DFT results

Within HSE06, CuAu-ordered AISe in P-4m2 is found to have an E_f of -0.55 eV/atom. In experiments on AgInSe2 (I-42d), the formation enthalpy is -0.6265 eV/atom.

B3Al2P4As in R3m was studied in r2SCAN, where its calculated density equals 3.076 g/cc, its mean nearest-neighbour (NN) spacing equals 2.091 angstrom, its a equals 3.479 angstrom, its unit-cell edge length c equals 44.06 angstrom and its mean distance d_avg of the 4 nearest atoms from the B site equals 2.076 angstrom.

Within HSE06, Zn3Hg4Se2Te5 in R3m (+2.4% biaxial strain in the (11-20) plane) is found to have a cell volume per atom of 31.8 Å3/atom.

Y2ZnAl in Fm-3m was studied in HSEsol, where its cell volume per atom equals 22.6 Å3/atom.

ZnPt3CaSr in R3m (at 15 GPa) was studied in PBEsol, where its average DOS within approximately ±0.2 eV of the Fermi level equals 0.254 states/eV per atom.

Within HSE06, PdNaRbC2 in P3m1 is found to have a computed direct band gap of 2.065 eV.

Within HSE06, InLa2Si2 in Immm is found to have an average DOS within approximately ±0.2 eV of the Fermi level of 0.484 states/eV per atom.

Within PBEsol, AlZnAsO in Pca2_1 is found to have an E_f of -0.98 eV/atom.

Within GLLB-SC, CaBa2Se3 in P-3m1 is found to have an average electron effective mass of 0.43 m_e.

Within r2SCAN, Si2GeAl in Cm is found to have an E_f of 0.34 eV/atom.

Within HSE06, nickel disilicide in Pnnm (on the lattice of PtSi2) is found to have a lowest Γ-point phonon frequency excluding acoustic modes (imaginary reported as negative) of 86.37 cm^-1.

Within PBEsol+SOC, Co2Ni2GeSi in P4mm is found to have a net spin moment of 0.14 μB/atom.

Ti2AlC MAX phase in P63/mmc was studied in HISS, where its computed energy band gap equals 0.00 eV. As measured, Ti2AlC (P63/mmc) has a band gap of 0 eV (MAX phase, a metal, no gap).

Within HSE06, Cu3Cr in Fm-3m (remark: not the ground state) is found to have a lowest Γ-point phonon frequency excluding acoustic modes (imaginary reported as negative) of 144.6 cm^-1.

Within LDA, Cu2Pt2AsPS4 in Cm is found to have a cell volume per atom of 16.4 Å3/atom.

Ga2ZnPdY in I-4m2 was studied in LDA, where its average DOS within approximately ±0.2 eV of the Fermi level equals 0.533 states/eV per atom.

SrLi4N2 in I4_1/amd was studied in PBEsol, where its directionally averaged hole effective mass (harmonic mean) equals 4.303 m_e, its Hill shear modulus equals 30.12 GPa, its VRH Young's modulus equals 76.76 GPa, its single-crystal elastic constant C11 equals 131.9 GPa and its single-crystal elastic constant C12 equals 10.59 GPa.

Within AM05, CdMgSSe in P-4m2 is found to have a computed direct band gap of 1.780 eV.

Within PET-MAD-S 1.6 (machine-learned potential), Rh2SrSb2 in P3_221 is found to have a cell volume per atom of 24.9 Å3/atom.

Within r2SCAN, CSi9 in I-4 is found to have a directionally averaged hole effective mass (harmonic mean) of 0.339 m_e.

WAlLuO6 in P312 was studied in LAK (remark: doubtful: it includes the strain energy of another functional's geometry), where its E_f equals -3.12 eV/atom.

CsRb2KH4 in Cmmm was studied in AM05, where its cell volume per atom equals 27.6 Å3/atom.

Within LDA, copper(I) tetrathiophosphate in P-43m is found to have an average DOS within approximately ±0.2 eV of the Fermi level of 0.134 states/eV per atom.

Within r2SCAN, stannite SnCoAg2S4 (remark: not the ground state) is found to have an E_f of -0.38 eV/atom.

Ag2La2Ba2SeS5 in Cm was studied in r²SCAN+D4, where its directionally averaged hole effective mass (harmonic mean) equals 0.647 m_e.

Within PBEsol, normal spinel magnesium aluminium oxide (-3% biaxial strain in the (110) plane, other dimensions held) is found to have a total energy per atom referenced to zero strain of 27.17 meV/atom and an average of the two in-plane principal stresses (tension taken as positive) of -15.69 GPa.

Within optB88-vdW, Mo2N in P63/mmc is found to have a lowest Γ-point phonon frequency excluding acoustic modes (imaginary reported as negative) of 56.38 cm^-1.

zincblende cobalt mononitride (at 3 GPa) was studied in r2SCAN, where its cell volume per atom equals 9.3 Å3/atom.

Within PBEsol, Fe3Ti2P2 in R3m is found to have a ΘD (elastic) of 621.8 K.

tritin tetraoxide in P2_1/c was studied in rVV10, where its cell volume per atom equals 17.2 Å3/atom.

Cd3HgZn3Te7 in R3m was studied in HSE06, where its computed energy band gap equals 1.12 eV.

CaLiIn5 in P4/mmm (on the lattice of CaZnIn5) was studied in PBEsol, where its average DOS within approximately ±0.2 eV of the Fermi level equals 0.470 states/eV per atom.